Computed values

* a-InGaZnO4 (low density, 4.75 g/cc), O atom (bonded to 1 Ga and 2 Zn; 3.70 Å from the defect) at an O vacancy (charge 0; the missing O was bonded to 1 In and 2 Ga; nearest metals Ga at 1.5 Å, In at 1.9 Å, Ga at 2.7 Å, Zn at 3.2 Å and Zn at 3.3 Å): DFT (r2SCAN) (remark: not checked against measurements; a learned potential made the glass; with the core hole its sign may differ) initial-state O 1s binding energy relative to the average for oxygen in the defect-free film 0.51 eV, defect-induced initial-state shift in the O 1s binding energy of the same atom -0.07 eV
* amorphous form of In2O3, O atom (bonded to 4 In; 2.72 Å from the defect) at an O vacancy holding two H (charge +2; as one H on metal and a hydroxyl; the missing O was bonded to 4 In; nearest metals In at 2.1 Å, In at 2.5 Å, In at 2.8 Å, In at 2.9 Å and In at 3.5 Å): DFT (r2SCAN) (remark: not checked against measurements; a learned potential made the glass; without the cell's charged background, about 0.2 eV higher per unit of positive charge; with the core hole its sign may differ) initial-state O 1s binding energy relative to the average for oxygen in the defect-free film 0.54 eV, defect-induced initial-state shift in the O 1s binding energy of the same atom 0.38 eV
* amorphous 1:3:2 indium-gallium-zinc oxide, O atom (bonded to 2 Ga and 1 Zn; 3.51 Å from the defect) at an O vacancy holding one H (charge +1; as H on metal; the missing O was bonded to 1 In, 1 Ga and 1 Zn; nearest metals Zn at 1.8 Å, In at 2.2 Å, Ga at 2.7 Å, Zn at 3.3 Å and Zn at 3.7 Å): DFT (r2SCAN) (remark: not checked against measurements; a learned potential made the glass; without the cell's charged background, about 0.2 eV higher per unit of positive charge; with the core hole its sign may differ) initial-state O 1s binding energy relative to the average for oxygen in the defect-free film 0.43 eV, defect-induced initial-state shift in the O 1s binding energy of the same atom 0.07 eV
* amorphous InGaO_x (In/Ga = 1/1), O atom (bonded to 1 In and 2 Ga; to 2 In and 2 Ga without the defect; 2.81 Å from the defect) at an O vacancy holding one H (charge +1; as H on metal; the missing O was bonded to 2 In and 1 Ga; nearest metals Ga at 1.7 Å, In at 2.1 Å, In at 2.8 Å, Ga at 3.1 Å and Ga at 3.2 Å): DFT (r2SCAN) (remark: not checked against measurements; a learned potential made the glass; without the cell's charged background, about 0.2 eV higher per unit of positive charge; with the core hole its sign may differ) initial-state O 1s binding energy relative to the average for oxygen in the defect-free film 0.71 eV, defect-induced initial-state shift in the O 1s binding energy of the same atom 0.17 eV
* amorphous 4:2:3 indium-gallium-zinc oxide, O atom (bonded to 3 In; 2.91 Å from the defect) at interstitial H (charge -1; as H on metal; nearest metals Zn at 1.8 Å, In at 1.9 Å, Zn at 3.0 Å, Zn at 3.1 Å and In at 3.2 Å): DFT (r2SCAN) (remark: not checked against measurements; a learned potential made the glass; usually not the lowest form at this charge; without the cell's charged background, about 0.2 eV higher per unit of positive charge; with the core hole its sign may differ) initial-state O 1s binding energy relative to the average for oxygen in the defect-free film -0.56 eV, defect-induced initial-state shift in the O 1s binding energy of the same atom -0.16 eV
* amorphous 2:2:1 indium-gallium-zinc oxide, O atom (bonded to 1 In, 1 Ga and 1 Zn; 2.83 Å from the defect) at interstitial H (charge -1; as H on metal; nearest metals Ga at 1.7 Å, Zn at 1.8 Å, Zn at 2.7 Å, Ga at 3.0 Å and Ga at 3.1 Å): DFT (r2SCAN) (remark: not checked against measurements; a learned potential made the glass; usually not the lowest form at this charge; without the cell's charged background, about 0.2 eV higher per unit of positive charge; with the core hole its sign may differ) initial-state O 1s binding energy relative to the average for oxygen in the defect-free film -0.77 eV, defect-induced initial-state shift in the O 1s binding energy of the same atom -0.02 eV
* amorphous In-Ga-Zn oxide (In:Ga:Zn = 5:1:3), O atom (bonded to 4 In; 3.65 Å from the defect) at an O vacancy (charge +2; the missing O was bonded to 4 In; nearest metals In at 2.2 Å, In at 2.4 Å, In at 2.4 Å, In at 2.4 Å and Zn at 3.6 Å): DFT (r2SCAN) (remark: not checked against measurements; a learned potential made the glass; without the cell's charged background, about 0.2 eV higher per unit of positive charge; with the core hole its sign may differ) initial-state O 1s binding energy relative to the average for oxygen in the defect-free film 0.05 eV, defect-induced initial-state shift in the O 1s binding energy of the same atom -0.03 eV
* amorphous 2:1:1 indium-gallium-zinc oxide, O atom (bonded to 3 In and 1 Ga; 2.88 Å from the defect) at an O vacancy (charge 0; the missing O was bonded to 3 In and 1 Zn; nearest metals In at 1.8 Å, In at 2.0 Å, Zn at 2.1 Å, In at 2.6 Å and Ga at 3.3 Å): DFT (r2SCAN) (remark: not checked against measurements; a learned potential made the glass; with the core hole its sign may differ) initial-state O 1s binding energy relative to the average for oxygen in the defect-free film 0.21 eV, defect-induced initial-state shift in the O 1s binding energy of the same atom 0.08 eV
* amorphous 3:1:2 indium-gallium-zinc oxide, O atom (bonded to 2 In and 2 Zn; 3.56 Å from the defect) at an O vacancy holding two H (charge +2; as one H on metal and a hydroxyl; the missing O was bonded to 4 In; nearest metals In at 2.0 Å, In at 2.2 Å, In at 2.3 Å, In at 2.5 Å and Ga at 3.5 Å): DFT (r2SCAN) (remark: not checked against measurements; a learned potential made the glass; includes a lasting rearrangement of the glass; without the cell's charged background, about 0.2 eV higher per unit of positive charge; with the core hole its sign may differ) initial-state O 1s binding energy relative to the average for oxygen in the defect-free film 0.38 eV, defect-induced initial-state shift in the O 1s binding energy of the same atom 0.16 eV
* amorphous In-Ga oxide (In:Ga = 1:2), O atom (neighbours Ga at 1.98 Å (which has 5 O), In at 2.13 Å (5 O), Ga at 2.14 Å (6 O), In at 2.22 Å (6 O)), defect-free, quenched sample 2: DFT (r2SCAN) (remark: not checked against measurements; a learned potential made the glass) initial-state O 1s binding energy relative to the average for oxygen in the defect-free film 0.20 eV
* amorphous 1:1:2 indium-gallium-zinc oxide, O atom (bonded to 1 In and 2 Ga; 2.40 Å from the defect) at an O vacancy (charge +2; the missing O was bonded to 1 Ga and 2 Zn; nearest metals Zn at 1.9 Å, Zn at 2.1 Å, Ga at 2.6 Å, Ga at 3.1 Å and Zn at 3.2 Å): DFT (r2SCAN) (remark: not checked against measurements; a learned potential made the glass; without the cell's charged background, about 0.2 eV higher per unit of positive charge; with the core hole its sign may differ) initial-state O 1s binding energy relative to the average for oxygen in the defect-free film 0.13 eV, defect-induced initial-state shift in the O 1s binding energy of the same atom 0.38 eV
* amorphous In-Ga-Zn oxide (In:Ga:Zn = 1:2:1), O atom (bonded to 1 In, 2 Ga and 1 Zn; 3.13 Å from the defect) at an O vacancy (charge 0; the missing O was bonded to 1 In, 2 Ga and 1 Zn; nearest metals Ga at 1.6 Å, In at 1.7 Å, Ga at 2.5 Å, Zn at 2.6 Å and In at 3.8 Å): DFT (r2SCAN) (remark: not checked against measurements; a learned potential made the glass; with the core hole its sign may differ) initial-state O 1s binding energy relative to the average for oxygen in the defect-free film 0.27 eV, defect-induced initial-state shift in the O 1s binding energy of the same atom 0.04 eV
* amorphous 3:2:1 indium-gallium-zinc oxide, O atom (bonded to 3 In and 1 Zn; 2.73 Å from the defect) at interstitial H (charge -1; as H on metal; nearest metals Zn at 1.8 Å, In at 1.9 Å, Ga at 2.9 Å, Zn at 3.1 Å and In at 3.1 Å): DFT (r2SCAN) (remark: not checked against measurements; a learned potential made the glass; usually not the lowest form at this charge; without the cell's charged background, about 0.2 eV higher per unit of positive charge; with the core hole its sign may differ) initial-state O 1s binding energy relative to the average for oxygen in the defect-free film -0.36 eV, defect-induced initial-state shift in the O 1s binding energy of the same atom -0.27 eV
* a-Al2O3/a-InGaZnO4 stack, model's only O atom bonded to two Al and two Ga in the amorphous Al2O3 in a stack: PBEsol on HSE06 geometries (remark: atoms' shifts narrowly missed their lab check; one small model of the interface; the band offset between the layers probably has the wrong sign) O 1s binding energy shift without final-state screening, with zero at the mean line inside the amorphous InGaZnO4 film 0.36 eV
* amorphous InZnO_x (In/Zn = 1/3), O atom (of a hydroxyl; neighbours Zn at 1.98 Å (which has 4 O), Zn at 2.09 Å (4 O), Zn at 2.13 Å (5 O); H at 1.026 Å; 1.03 Å from the defect) at interstitial H (charge +1; as a hydroxyl; nearest metals Zn at 2.3 Å, Zn at 2.3 Å, Zn at 2.5 Å, Zn at 2.5 Å and In at 2.6 Å): DFT (r2SCAN) (remark: not checked against measurements; a learned potential made the glass; without the cell's charged background, about 0.2 eV higher per unit of positive charge; with the core hole its sign may differ) initial-state O 1s binding energy relative to the average for oxygen in the defect-free film 0.40 eV, defect-induced initial-state shift in the O 1s binding energy of the same atom 0.77 eV
* amorphous InZnO_x (In/Zn = 1/2), O atom (bonded to 1 In and 3 Zn; 3.88 Å from the defect) at an O vacancy holding one H (charge +1; as H on metal; the missing O was bonded to 4 In; nearest metals In at 1.9 Å, In at 2.2 Å, In at 2.5 Å, Zn at 2.9 Å and In at 2.9 Å): DFT (r2SCAN) (remark: not checked against measurements; a learned potential made the glass; without the cell's charged background, about 0.2 eV higher per unit of positive charge; with the core hole its sign may differ) initial-state O 1s binding energy relative to the average for oxygen in the defect-free film 0.23 eV, defect-induced initial-state shift in the O 1s binding energy of the same atom 0.07 eV
* amorphous InGaO_x (In/Ga = 3/1), O atom (bonded to 3 In and 1 Ga; 2.48 Å from the defect) at interstitial H (charge -1; as H on metal; nearest metals In at 1.8 Å, In at 1.9 Å, Ga at 2.8 Å, Ga at 3.2 Å and In at 3.5 Å): DFT (r2SCAN) (remark: not checked against measurements; a learned potential made the glass; usually not the lowest form at this charge; without the cell's charged background, about 0.2 eV higher per unit of positive charge; with the core hole its sign may differ) initial-state O 1s binding energy relative to the average for oxygen in the defect-free film -0.12 eV, defect-induced initial-state shift in the O 1s binding energy of the same atom -0.16 eV
* amorphous 10:1:1 indium-gallium-zinc oxide, O atom (bonded to 4 In; 3.30 Å from the defect) at an O vacancy (charge +2; the missing O was bonded to 4 In; nearest metals In at 2.2 Å, In at 2.5 Å, In at 2.6 Å, In at 2.6 Å and In at 3.7 Å): DFT (r2SCAN) (remark: not checked against measurements; a learned potential made the glass; without the cell's charged background, about 0.2 eV higher per unit of positive charge; with the core hole its sign may differ) initial-state O 1s binding energy relative to the average for oxygen in the defect-free film -0.25 eV, defect-induced initial-state shift in the O 1s binding energy of the same atom 0.08 eV
* amorphous InZnO_x (In/Zn = 2/1), O atom (bonded to 3 In and 1 Zn; 2.75 Å from the defect) at interstitial H (charge +1; as a hydroxyl; nearest metals Zn at 2.4 Å, In at 2.7 Å, In at 2.7 Å, Zn at 2.8 Å and In at 2.9 Å): DFT (r2SCAN) (remark: not checked against measurements; a learned potential made the glass; includes a lasting rearrangement of the glass; without the cell's charged background, about 0.2 eV higher per unit of positive charge; with the core hole its sign may differ) initial-state O 1s binding energy relative to the average for oxygen in the defect-free film -0.08 eV, defect-induced initial-state shift in the O 1s binding energy of the same atom 0.01 eV
* amorphous InGaO_x (In/Ga = 2/1), O atom (bonded to 4 In; 3.47 Å from the defect) at an O vacancy holding one H (charge +1; as H on metal; the missing O was bonded to 2 In and 1 Ga; nearest metals In at 1.9 Å, In at 2.1 Å, Ga at 2.6 Å, Ga at 3.1 Å and Ga at 3.3 Å): DFT (r2SCAN) (remark: not checked against measurements; a learned potential made the glass; without the cell's charged background, about 0.2 eV higher per unit of positive charge; with the core hole its sign may differ) initial-state O 1s binding energy relative to the average for oxygen in the defect-free film 0.02 eV, defect-induced initial-state shift in the O 1s binding energy of the same atom -0.02 eV
* amorphous 3:1:1 indium-gallium-zinc oxide, O atom (bonded to 3 In and 1 Ga; 3.80 Å from the defect) at interstitial H (charge +1; as a hydroxyl; nearest metals In at 2.6 Å, Zn at 2.7 Å, In at 2.7 Å, Ga at 2.7 Å and In at 2.8 Å): DFT (r2SCAN) (remark: not checked against measurements; a learned potential made the glass; without the cell's charged background, about 0.2 eV higher per unit of positive charge; with the core hole its sign may differ) initial-state O 1s binding energy relative to the average for oxygen in the defect-free film 0.18 eV, defect-induced initial-state shift in the O 1s binding energy of the same atom 0.30 eV
* amorphous Ga2O3, O atom (bonded to 3 Ga; 3.53 Å from the defect) at an O vacancy (charge +2; the missing O was bonded to 3 Ga; nearest metals Ga at 2.3 Å, Ga at 2.4 Å, Ga at 2.7 Å, Ga at 3.0 Å and Ga at 3.3 Å): DFT (r2SCAN) (remark: not checked against measurements; a learned potential made the glass; without the cell's charged background, about 0.2 eV higher per unit of positive charge; with the core hole its sign may differ) initial-state O 1s binding energy relative to the average for oxygen in the defect-free film 0.09 eV, defect-induced initial-state shift in the O 1s binding energy of the same atom 0.07 eV
* amorphous In-Zn oxide (In:Zn = 1:5), O atom (bonded to 4 Zn; 3.02 Å from the defect) at an O vacancy (charge 0; the missing O was bonded to 1 In and 3 Zn; nearest metals Zn at 1.7 Å, Zn at 1.8 Å, Zn at 2.1 Å, In at 2.2 Å and Zn at 2.9 Å): DFT (r2SCAN) (remark: not checked against measurements; a learned potential made the glass; it may ionize in a larger cell; with the core hole its sign may differ) initial-state O 1s binding energy relative to the average for oxygen in the defect-free film -0.02 eV, defect-induced initial-state shift in the O 1s binding energy of the same atom 0.03 eV
* amorphous 2:1:3 indium-gallium-zinc oxide, O atom (bonded to 2 In and 2 Zn; 2.96 Å from the defect) at an O vacancy holding two H (charge 0; as two H on metals; the missing O was bonded to 1 In, 1 Ga and 2 Zn; nearest metals Ga at 1.9 Å, Zn at 2.1 Å, Zn at 2.1 Å, In at 2.4 Å and Zn at 3.3 Å): DFT (r2SCAN) (remark: not checked against measurements; a learned potential made the glass; with the core hole its sign may differ) initial-state O 1s binding energy relative to the average for oxygen in the defect-free film 0.01 eV, defect-induced initial-state shift in the O 1s binding energy of the same atom 0.16 eV
* amorphous 1:3:6 indium-gallium-zinc oxide, O atom (bonded to 1 Ga and 3 Zn; 3.89 Å from the defect) at an O vacancy holding two H (charge 0; as two H on metals; the missing O was bonded to 1 In, 1 Ga and 1 Zn; nearest metals Ga at 2.2 Å, Zn at 2.2 Å, In at 2.3 Å, Zn at 3.3 Å and Zn at 3.5 Å): DFT (r2SCAN) (remark: not checked against measurements; a learned potential made the glass; with the core hole its sign may differ) initial-state O 1s binding energy relative to the average for oxygen in the defect-free film 0.19 eV, defect-induced initial-state shift in the O 1s binding energy of the same atom -0.01 eV
* amorphous GaZnO_x (Ga/Zn = 5/1), O atom (bonded to 2 Ga and 2 Zn; 3.20 Å from the defect) at an O vacancy holding two H (charge +2; as one H on metal and a hydroxyl; the missing O was bonded to 2 Ga and 2 Zn; nearest metals Ga at 1.8 Å, Zn at 2.2 Å, Ga at 2.3 Å, Zn at 2.5 Å and Ga at 3.2 Å): DFT (r2SCAN) (remark: not checked against measurements; a learned potential made the glass; without the cell's charged background, about 0.2 eV higher per unit of positive charge; with the core hole its sign may differ) initial-state O 1s binding energy relative to the average for oxygen in the defect-free film 0.81 eV, defect-induced initial-state shift in the O 1s binding energy of the same atom 0.36 eV